compound & symmetry & system & functional & result \\
\hline
orthorhombic Cu$_2$ZnSiS$_4$ & - & - & DFT-r2SCAN & average static dielectric constant 8.8; average polar optical phonon (POP) energy 40 meV; average phonon energy 30 meV \\
CaZn$_3$(CO$_3$)$_4$ & R32 & electron carriers & r2SCAN with spin–orbit coupling & Seebeck coefficient α for a doping density of 1e+18/cm³ at 900 K -707 μV/K; Seebeck coefficient α for a doping density of 1e+19/cm³ at 900 K -509 μV/K; Seebeck coefficient α for a doping density of 1e+20/cm³ at 900 K -313 μV/K; Seebeck coefficient α for a doping density of 1e+21/cm³ at 900 K -134 μV/K \\
CaGaB3O7 & Cmme & at 600 K & DFT-r2SCAN & Λ$_{median}$ of heat-carrying phonons 3.2 nm; median group speed of heat-conducting phonon modes 4.3 km s⁻¹; median τ of heat-carrying phonons 1.1 ps \\
Bi$_3$InS$_6$ & Cmc2$_1$ & - & r2SCAN+rVV10 & lattice vibrational free energy at 50 K 28 meV atom⁻¹; lattice vibrational free energy at 100 K 22 meV atom⁻¹; lattice vibrational free energy at 200 K -2 meV atom⁻¹; lattice vibrational free energy at 298 K -37 meV atom⁻¹; lattice vibrational free energy at 600 K -186 meV atom⁻¹; lattice vibrational free energy at 1000 K -443 meV atom⁻¹ \\